First-principles data

compound  space group  method  remark  Eg^dir − Eg (DD-r2SCANH) [eV]
Al2(CN2)3  No. 167  DD-r2SCANH  -  0.02
Cs2HgSnTe4  No. 125  DD-r2SCANH with spin-orbit coupling  -  0.11
LaNdO2(O2)  No. 8  DD-r2SCANH  4f levels left out  0.11
Pt(SO4)2 (platinum(IV) sulfate)  No. 12  DD-r2SCANH with spin-orbit coupling  -  0.17
Hg3V2O6  No. 2  DD-r2SCANH with spin-orbit coupling  -  0.36
YAlF6  R-3  DD-r2SCANH with spin-orbit coupling  -  0.00
Cd3InAsSe2S  No. 25  DD-r2SCANH with spin-orbit coupling  -  0.00
LiInSeS  No. 216  DD-r2SCANH with spin-orbit coupling  -  0.00
CaBi2O6  No. 162  DD-r2SCANH with spin-orbit coupling  -  0.17
ZnBe4Se5  No. 119  DD-r2SCANH with spin-orbit coupling  -  0.08
CuAlTeSe  No. 24  DD-r2SCANH with spin-orbit coupling  -  0.00
Zn2GeSe4  I-42m  DD-r2SCANH with spin-orbit coupling  -  0.00
ordered MgIn2Se1.5S2.5  No. 156  DD-r2SCANH with spin-orbit coupling  -  0.00
Ge5As4P25  No. 2  DD-r2SCANH with spin-orbit coupling  -  0.00
BaCaMgWN4  P21/c  DD-r2SCANH with spin-orbit coupling  -  0.05
PTI (C2HN3)  No. 193  DD-r2SCANH  -  0.01